Simulation summary

We ran DFT-PBEsol on NiPd3Cu8Si4 (Immm) (remark: doubtful: the cell and its end members may not have kept one structure) and found that its energy of mixing from NiCu2Si and PdCu2Si in the I4/mmm structure is 3.317 meV/atom.